Simulation summary

When the product complex of the gas-phase ligand exchange NiH(tmeda)Cl + SiH4 → NiH2(tmeda) + SiH3Cl (triplet; tmeda: tetramethylethylenediamine) is calculated with PBE0-D3(BJ)//ωB97X-D3(BJ) (ωB97X-V for some structures) (remark: not checked against measurements; a ground state's spin is unsure), the H_rel (298 K, separated reactants as zero) is 46.6 kJ mol⁻¹. We ran r2SCAN-D4//ωB97X-D3(BJ) on the post-reaction complex of the gas-phase protolysis WBr5 + HN(CH3)2 → W(N(CH3)2)Br4 + HBr (in the doublet electronic state) (remark: not checked against measurements; strong spin-orbit coupling is left out) and found that its H_rel (298 K, separated reactants as zero) is -27.3 kJ mol⁻¹. When the initial complex formed between CoCl2 and CH4 in the gas phase before the oxidative-addition step that yields CoH(CH3)Cl2 (total spin 3/2) is calculated with ωB97M-V//ωB97X-D3(BJ) (remark: not checked against measurements), the H_rel (298 K, separated reactants as zero) is -6.1 kJ mol⁻¹. When the initial complex formed between Ru(C6H6) and SiHCl3 in the gas phase before the oxidative-addition step that yields RuH(SiCl3)(C6H6) (total spin 1) is calculated with r2SCAN-D4//ωB97X-D3(BJ) (ωB97X-V for some structures) (remark: not checked against measurements), the H_rel (298 K, separated reactants as zero) is -14.7 kJ mol⁻¹.